- interstitial H near the interface of amorphous Al2O3 on ZnO(11-20), 2.7 Å into the amorphous Al2O3 from interface 1, bonded to 1 O at charge +1, bonded to 2 Al at charge -1: HISS (remark: one site in one model; a metastable level in HSE06; not converged with the cell's size; the same calculation in HSE06 missed its lab check) (0/-1) charge transition level above the VBM of ZnO 1.74 eV